First-principles data

crystal	symmetry	functional	result
Pd15PtSn4	P4/mmm	DFT-r2SCAN	electron occupation of the 4d subshell per palladium atom 9.3; centroid of the occupied Pd 4d PDOS (EF = 0) -2.73 eV; electron occupation of the 5d subshell per platinum atom 9.0; centroid of the occupied Pt 5d PDOS (EF = 0) -2.63 eV; electron occupation of the 5s subshell per tin atom 1.4; centroid of the occupied Sn 5s PDOS (EF = 0) -7.78 eV
La2FeSn4	Amm2	DFT-r2SCAN	log-log slope of magnetic moment versus volume 0.61; inverse volume compressibility 58.9 GPa
V12CoSi3	Pmmm	DFT-r2SCAN	electric field gradient Vzz at Co 1.42 ×10²¹ V/m²; (Vxx − Vyy)/Vzz at the Co site 0.48; modulus of the cobalt nuclear quadrupole coupling e²Qq/h 14.4 MHz; maximum cobalt nuclear quadrupole resonance (NQR) frequency 3.01 MHz
LiCa2PuO6	P21/c	DFT-r2SCAN	m(Pu) 1.14 μB
LaFe2SiC	Cmcm	DFT-r2SCAN	La-5d N(EF) per eV per La atom 0.30; La-4f N(EF) per eV per La atom 0.045; Fe-3d N(EF) per eV per Fe atom 0.56; Si-3p N(EF) per eV per Si atom 0.22; C-2p N(EF) per eV per C atom 0.15
SrPdCl6	R-3m	r2SCAN+rVV10 shifted to the HSE06 gap	computed E_onset − Eg 0.39 eV; photon energy hν at the 10 per micron onset of direct absorption 2.29 eV; absorption coefficient at 589 nm from direct transitions 0.62 per μm; ideal solar cell efficiency η (thickness L = 0.5 μm, direct absorption) 17.0 %
Cs2TcF7	C2/c	DFT-r2SCAN	E_f -2.72 eV per atom
CaFeP2O7	P-1	r2SCAN+U shifted to the HSE06 gap	photon energy hν at the 1 per micron onset of direct absorption 4.54 eV; computed E_onset − Eg 0.25 eV; photon energy hν at the 10 per micron onset of direct absorption 6.86 eV; absorption coefficient at 589 nm from direct transitions 0.00 per μm; ideal solar cell efficiency η (thickness L = 0.5 μm, direct absorption) 0.0 %